{"formula": "rock-salt manganese sulfide", "xc": "DFT (PBE)", "remark": "not the ground state", "DOS within ~0.2 eV of EF [states/eV per atom]": 0.497, "mean Fermi velocity ⟨vF⟩ [10⁵ m/s]": 5.458, "spin polarization ratio near the Fermi energy [%]": -0.57, "largest single-site spin moment (m_max) [μ_B]": 4.056, "measured": "ordered moment 5 μB (α, for Mn, 4.2 K)"}
{"formula": "HfNbN2", "sg": "P-6m2, hexagonal", "xc": "DFT (PBE)", "DOS within ~0.2 eV of EF [states/eV per atom]": 0.349, "mean Fermi velocity ⟨vF⟩ [10⁵ m/s]": 4.533, "shear modulus (VRH average) [GPa]": 161.8, "E_VRH [GPa]": 407.4, "single-crystal elastic constant C11 [GPa]": 524.7, "single-crystal elastic constant C12 [GPa]": 174.8}
{"formula": "ordered W0.125Mo0.875", "sg": "P2/m, monoclinic", "case": "(100) in-plane biaxial strain of -1.2%", "xc": "DFT (PBE)", "DOS within ~0.2 eV of EF [states/eV per atom]": 0.620}
{"formula": "SnTi3C2Ge2", "sg": "P3m1, trigonal", "xc": "optB88-vdW", "DOS within ~0.2 eV of EF [states/eV per atom]": 0.510}
{"formula": "TiMo4", "sg": "R-3m, rhombohedral", "case": "at 6 gigapascals", "xc": "r2SCAN meta-GGA", "DOS within ~0.2 eV of EF [states/eV per atom]": 0.786}
{"formula": "ordered Si0.5Sn0.5", "sg": "I-4m2, tetragonal", "xc": "rSCAN", "DOS within ~0.2 eV of EF [states/eV per atom]": 0.372, "mean Fermi velocity ⟨vF⟩ [10⁵ m/s]": 13.05}
{"formula": "AlBNAs", "sg": "R3m, rhombohedral", "xc": "DFT (PBEsol)", "DOS within ~0.2 eV of EF [states/eV per atom]": 0.148}
{"formula": "TiCo", "sg": "Pm-3m, cubic", "xc": "DFT (PBE)", "remark": "doubtful", "DOS within ~0.2 eV of EF [states/eV per atom]": 1.457, "mean Fermi velocity ⟨vF⟩ [10⁵ m/s]": 2.989}